| crystal | space group | system | functional | result |
|---|---|---|---|---|
| LaNOSr | R3m, No. 160 | - | PET-OMat-S (machine-learned potential) | lowest zone-center optical phonon frequency (negative if imaginary) 81.85 cm-1; Tr(κL)/3 at room temperature 4.703 W m⁻¹ K⁻¹; phonon thermal conductivity perpendicular to the c-axis at room temperature 4.998 W m⁻¹ K⁻¹; lattice thermal conductivity κL along c at room temperature 4.112 W m⁻¹ K⁻¹; mean phonon thermal conductivity κph at room temperature, excluding phonon-isotope scattering 4.707 W m⁻¹ K⁻¹ |
| A15 PtTi3 | - | - | r²SCAN | lowest zone-center optical phonon frequency (negative if imaginary) 116.5 cm-1 |
| K2O4Te | I-42m, No. 121 | - | r²SCAN | lowest zone-center optical phonon frequency (negative if imaginary) 65.63 cm-1; ε∞ (isotropic average) 2.026; direction-averaged n(0) 1.423; linear birefringence (e-ray index minus o-ray index) -0.004 |
| L12 Fe3Pt | Pm-3m, No. 221 | biaxial ε∥ = +3%, (111) plane | r²SCAN | lowest zone-center optical phonon frequency (negative if imaginary) 138.9 cm-1 |
| GaN4Sc3 | I4/mmm, No. 139 | - | PET-OMat-S+D3(BJ) (machine-learned potential) | lowest zone-center optical phonon frequency (negative if imaginary) 99.49 cm-1 |
| AgScGeS4 | I-4 | on the lattice of AgAlGeS4 | r²SCAN | lowest zone-center optical phonon frequency (negative if imaginary) 42.41 cm-1 |
| AsLa2P4Sc3 | Imm2, No. 44 | biaxial ε∥ = +1.6%, (010) plane | r²SCAN | lowest zone-center optical phonon frequency (negative if imaginary) 65.67 cm-1 |
| KLaO6Ti2 | C2/m, No. 12 | +1% [010] uniaxial strain | r²SCAN | lowest zone-center optical phonon frequency (negative if imaginary) 30.84 cm-1; ε∞ (isotropic average) 3.483; direction-averaged n(0) 1.866 |